Simulation summary

Within PBE+D3(BJ), Ag2CdPb [F-43m, No. 216] is found to have a formation enthalpy of 0.1 eV per atom.

Within PBE+D3(BJ), In4SSeTe2 [P3m1, No. 156] is found to have a formation enthalpy of -0.4 eV per atom.

Within AM05, GeNi4Si3 [R3, No. 146] (remark: doubtful: it includes the strain energy of another functional's geometry) is found to have a formation enthalpy of -0.5 eV per atom.

Within DFT-PBEsol, Hg2S2Se3Zn3 [R3m, No. 160] is found to have a formation enthalpy of -0.5 eV per atom.

Within DFT-PBE, AuC2Co [Amm2, No. 38] is found to have a formation enthalpy of 0.9 eV per atom.

Within BLYP+D3, AlCu2InSe4 [I-4, No. 82] is found to have a formation enthalpy of -0.6 eV per atom.

Within LAK, titanium orthosilicate (TiSiO4) [P-421m, No. 113] is found to have a formation enthalpy of -3.0 eV per atom.

WTiV2Se8 [C2/m] was studied in DFT-PBE, where its formation enthalpy equals -0.6 eV per atom.

Hf2N5VZr2 [R-3m, No. 166] was studied in DFT-PBEsol, where its formation enthalpy equals -1.8 eV per atom.

HfO8TiW2 [P2/m, No. 10] was studied in BLYP (remark: doubtful: it includes the strain energy of another functional's geometry), where its formation enthalpy equals -2.6 eV per atom.

Within DFT-PBE, In2Mn6PrSn4 [P6/mmm, No. 191] is found to have a formation enthalpy of 0.0 eV per atom.

Within PBE+U, Mn3O8Zn2 [C2/m, No. 12] is found to have a formation enthalpy of -1.8 eV per atom.

CoO2Zn [P3m1, No. 156] (P3m1-ordered, unlike-pair fraction 17%) was studied in DFT-PBE, where its formation enthalpy equals -1.1 eV per atom.

Within DFT-PBE, Mo3O12Te [Pm, No. 6] (remark: doubtful: it includes the strain energy of another functional's geometry) is found to have a formation enthalpy of -1.4 eV per atom.

Al2Fe2O6Sr [I4cm, No. 108] was studied in PBE+U, where its formation enthalpy equals -2.4 eV per atom.

PtCu2Al3 [Fmm2] was studied in DFT (LDA) (remark: doubtful: it includes the strain energy of another functional's geometry), where its formation enthalpy equals -0.3 eV per atom.

Within DFT-PBE, AsGa2V5 [Pbam, No. 55] is found to have a formation enthalpy of -0.2 eV per atom.

NaCl-type zinc sulfide was studied in PET-MAD-S 1.6 (machine-learned potential), where its formation enthalpy equals -0.7 eV per atom. Measurements on ZnS (sphalerite, F-43m) find a formation enthalpy of -206.9 kJ/mol (298 K).

Within DFT-PBE, Na2TaNbO6 [R3] (remark: doubtful: it includes the strain energy of another functional's geometry) is found to have a formation enthalpy of -2.6 eV per atom.

Within r2SCAN+D3(BJ), Cl2Ga2O5Sr3 [I4/mmm, No. 139] (remark: doubtful: it includes the strain energy of another functional's geometry) is found to have a formation enthalpy of -2.7 eV per atom.

Within DFT-PBEsol, N4Ti2VZr [C2/m, No. 12] is found to have a formation enthalpy of -1.7 eV per atom.

BaBiPt [P213, No. 198] was studied in PET-OMat-S (machine-learned potential), where its formation enthalpy equals -0.7 eV per atom.

AsGa6P5 [C222, No. 21] was studied in DFT-PBEsol, where its formation enthalpy equals -0.4 eV per atom.

Within DFT (LDA), Al3AuCo [P3m1, No. 156] is found to have a formation enthalpy of -0.5 eV per atom.

Within DFT-PBEsol, K2TaNbO6 [Fm-3m] is found to have a formation enthalpy of -2.7 eV per atom.

GeSi [P63/mmc, No. 194] was studied in DFT (r2SCAN) (remark: doubtful: it includes the strain energy of another functional's geometry), where its formation enthalpy equals 0.5 eV per atom.

WSSe [P-3m1] was studied in rev-vdW-DF2, where its formation enthalpy equals -0.7 eV per atom.

Within DFT (r2SCAN), barium iron tantalate (Ba2FeTaO6) [P4/mmm, No. 123] (remark: doubtful: it includes the strain energy of another functional's geometry) is found to have a formation enthalpy of -2.9 eV per atom.

half-Heusler BiDyPd was studied in SevenNet-l3i5 (machine-learned potential) (remark: not the ground state), where its formation enthalpy equals -0.9 eV per atom.

tellurium dioxide (TeO2) [P43212, No. 96] was studied in DFT-PBEsol, where its formation enthalpy equals -1.1 eV per atom. In the lab, it shows a formation enthalpy of -322.6 kJ/mol (298 K).

Ag3AsSe4 [I-42m, No. 121] was studied in PET-OMat-S (machine-learned potential), where its formation enthalpy equals -0.1 eV per atom.

Within LAK, Ni2Pt [P-3m1, No. 164] (remark: doubtful: it includes the strain energy of another functional's geometry) is found to have a formation enthalpy of 0.0 eV per atom.